| Crystal | Space group | System | Theory | Remark | Result |
|---|---|---|---|---|---|
| C | Fd-3m | Ga on C's site, charge -1, no free-carrier scattering, 1e20 defects/cm³ | r2SCAN + T-matrix and Boltzmann transport | this method missed its lab check on dopants that give free carriers | lattice thermal conductivity (T = 300 K, boundary mean free path Λb = 20 nm) 62.6 W m⁻¹ K⁻¹; lattice thermal conductivity (T = 300 K, boundary mean free path Λb = 100 nm) 167 W m⁻¹ K⁻¹; lattice thermal conductivity (T = 300 K, boundary mean free path Λb = 1000 nm) 314 W m⁻¹ K⁻¹ |
| 3C-SiC | - | Rh_{C}, defects of charge +1, ignoring scattering from mobile carriers | HSE06 (partly with r2SCAN force constants) + T-matrix and Boltzmann transport | the same calculation in r2SCAN missed its lab check on dopants that give free carriers; the defect's scattering is probably a little low; may not be converged in the phonon mesh; rough, as it's largely extrapolated to long waves; from a small supercell, whose images affect the defect strongly | lattice thermal conductivity at 300 K for a defect concentration of 1 × 10²¹ cm⁻³ 59.6 W m⁻¹ K⁻¹ |
| c-BN | - | As_{B}, +2 charge state, 1 × 10²⁰ defects per cm³, excluding phonon scattering by free carriers | HSE06 (partly with r2SCAN force constants) + T-matrix and Boltzmann transport | the same calculation in r2SCAN missed its lab check on dopants that give free carriers; the defect's scattering is probably a little low; from a small supercell, whose images affect the defect strongly | lattice thermal conductivity (T = 300 K, boundary mean free path Λb = 20 nm) 57.4 W m⁻¹ K⁻¹; lattice thermal conductivity (T = 300 K, boundary mean free path Λb = 100 nm) 138 W m⁻¹ K⁻¹; lattice thermal conductivity (T = 300 K, boundary mean free path Λb = 1000 nm) 234 W m⁻¹ K⁻¹ |
| wurtzite AlN | P6_3mc, no. 186 | Sn_{Al}, q = +1, defect density 1×10²⁰ cm⁻³, without phonon-carrier scattering, orientational average | PBEsol (partly with r2SCAN force constants) + T-matrix and Boltzmann transport | the same calculation in r2SCAN missed its lab check on dopants that give free carriers; the defect's scattering is probably a little low | lattice thermal conductivity (T = 300 K, boundary mean free path Λb = 20 nm) 28.5 W m⁻¹ K⁻¹; lattice thermal conductivity (T = 300 K, boundary mean free path Λb = 100 nm) 57.9 W m⁻¹ K⁻¹; lattice thermal conductivity (T = 300 K, boundary mean free path Λb = 1000 nm) 87.9 W m⁻¹ K⁻¹ |
| beta-Ga2O3 | C2/m | Fe on Ga's site, octahedral Ga site, charge +2, 3 unpaired electrons, no free-carrier scattering, 1e20 defects/cm³, averaged over directions | HSE06 (partly with r2SCAN force constants) + T-matrix and Boltzmann transport | the same calculation in r2SCAN missed its lab check on dopants that give free carriers; the defect's scattering is probably a little low; leaves out scattering by the defect's spin or reorientation; the change in the bonds probably reaches beyond the atoms calculated | lattice thermal conductivity (T = 300 K, boundary mean free path Λb = 20 nm) 5.08 W m⁻¹ K⁻¹; lattice thermal conductivity (T = 300 K, boundary mean free path Λb = 100 nm) 7.96 W m⁻¹ K⁻¹; lattice thermal conductivity (T = 300 K, boundary mean free path Λb = 1000 nm) 11.9 W m⁻¹ K⁻¹ |
| diamond-cubic Ge | Fd-3m | O on Ge's site, charge -2, O relaxed off the site, like an interstitial beside a vacancy, no free-carrier scattering, 1e20 defects/cm³ | PBEsol (partly with r2SCAN force constants) + T-matrix and Boltzmann transport | the same calculation in r2SCAN missed its lab check on dopants that give free carriers; rough, as its electronic state depends on the k-points; the host's gap nearly or wholly closes in this functional; rough, as it relaxed to another structure than r2SCAN's; that move may be an artifact of one k-point; rough, as its distortion may be an artifact of one k-point | LTC at 300 K with the defect modelled solely by its mass difference ΔM 44.5 W m⁻¹ K⁻¹; lattice thermal conductivity at 300 K with defect scattering from force-constant changes only 16.5 W m⁻¹ K⁻¹ |
| β-Si3N4 | P63/m | Sn on Si's site, neutral, 1e20 defects/cm³ | r2SCAN + T-matrix and Boltzmann transport | this method missed its lab check; may not be converged in the phonon mesh; this method makes the pure crystal's conductivity far too high | κL (⊥ c, 300 K) 54.0 W m⁻¹ K⁻¹; lattice thermal conductivity along the c axis at 300 K 98.2 W m⁻¹ K⁻¹ |
| bixbyite In2O3 | Ia-3 | interstitial Fe, charge +3, 5 unpaired electrons, no free-carrier scattering, 1e20 defects/cm³ | HSE06 (partly with r2SCAN force constants) + T-matrix and Boltzmann transport | the same calculation in r2SCAN missed its lab check on dopants that give free carriers; the defect's scattering is probably a little low; leaves out scattering by the defect's spin or reorientation | lattice thermal conductivity at 300 K with defect scattering from force-constant changes only (defect mass neglected) 7.01 W m⁻¹ K⁻¹ |
| wurtzite ZnO | P6_3mc, no. 186 | N_{O}, q = -1, defect density 1×10²⁰ cm⁻³, without phonon-carrier scattering, orientational average | r2SCAN + T-matrix and Boltzmann transport | this method missed its lab check on dopants that give free carriers | LTC at 300 K with the defect modelled solely by its mass difference ΔM 48.1 W m⁻¹ K⁻¹ |
| rock-salt MgO | - | Ti_{Mg}, +2 charge state, 1 × 10²⁰ defects per cm³, excluding phonon scattering by free carriers | HSE06 (partly with r2SCAN force constants) + T-matrix and Boltzmann transport | the same calculation in r2SCAN missed its lab check on dopants that give free carriers; the defect's scattering is probably a little low | lattice thermal conductivity (T = 300 K, boundary mean free path Λb = 20 nm) 16.6 W m⁻¹ K⁻¹; lattice thermal conductivity (T = 300 K, boundary mean free path Λb = 100 nm) 26.2 W m⁻¹ K⁻¹; lattice thermal conductivity (T = 300 K, boundary mean free path Λb = 1000 nm) 35.9 W m⁻¹ K⁻¹ |
| zinc-blende GeSi | F-43m | Ni on Si's site, ordered model, neutral, 1e20 defects/cm³ | r2SCAN + T-matrix and Boltzmann transport | this method missed its lab check; rough, as its electronic state depends on the k-points; the real, disordered material conducts heat much less well | lattice thermal conductivity (T = 300 K, boundary mean free path Λb = 20 nm) 6.85 W m⁻¹ K⁻¹; lattice thermal conductivity (T = 300 K, boundary mean free path Λb = 100 nm) 12.2 W m⁻¹ K⁻¹; lattice thermal conductivity (T = 300 K, boundary mean free path Λb = 1000 nm) 16.4 W m⁻¹ K⁻¹ |
| c-BAs | - | F_{i}, -1 charge state, 1 × 10²⁰ defects per cm³, excluding phonon scattering by free carriers | HSE06 (partly with r2SCAN force constants) + T-matrix and Boltzmann transport | the same calculation in r2SCAN missed its lab check on dopants that give free carriers | lattice thermal conductivity at 300 K with defect scattering from force-constant changes only (defect mass neglected) 367 W m⁻¹ K⁻¹ |
| m-HfO2 | - | Na_{Hf}, q = -3, defect density 1×10²⁰ cm⁻³, without phonon-carrier scattering, orientational average | r2SCAN + T-matrix and Boltzmann transport | this method missed its lab check on dopants that give free carriers; the defect's scattering is probably a little low; the host's anharmonic force constants fit less well than usual | lattice thermal conductivity (T = 300 K, boundary mean free path Λb = 20 nm) 4.54 W m⁻¹ K⁻¹; lattice thermal conductivity (T = 300 K, boundary mean free path Λb = 100 nm) 6.70 W m⁻¹ K⁻¹; lattice thermal conductivity (T = 300 K, boundary mean free path Λb = 1000 nm) 9.18 W m⁻¹ K⁻¹ |
| zinc-blende AlP | - | Cu_{Al}, -2 charge state, 1 × 10²⁰ defects per cm³, excluding phonon scattering by free carriers | PBEsol (partly with r2SCAN force constants) + T-matrix and Boltzmann transport | the same calculation in r2SCAN missed its lab check on dopants that give free carriers | LTC at 300 K with the defect modelled solely by its mass difference ΔM 57.4 W m⁻¹ K⁻¹ |
| zinc-blende AlAs | F-43m, no. 216 | Sn_{As}, -1 charge state, 1 × 10²⁰ defects per cm³, excluding phonon scattering by free carriers | HSE06 (partly with r2SCAN force constants) + T-matrix and Boltzmann transport | the same calculation in r2SCAN missed its lab check on dopants that give free carriers | LTC at 300 K with the defect modelled solely by its mass difference ΔM 62.3 W m⁻¹ K⁻¹ |
| zinc-blende BP | - | Sb_{B}, q = +1, 1 unpaired spin, defect density 1e20 cm⁻³, without phonon-carrier scattering | HSE06 (partly with r2SCAN force constants) + T-matrix and Boltzmann transport | the same calculation in r2SCAN missed its lab check on dopants that give free carriers; leaves out scattering by the defect's spin or reorientation; from a small supercell, whose images affect the defect strongly | LTC at 300 K with the defect modelled solely by its mass difference ΔM 148 W m⁻¹ K⁻¹; lattice thermal conductivity at 300 K with defect scattering from force-constant changes only 207 W m⁻¹ K⁻¹ |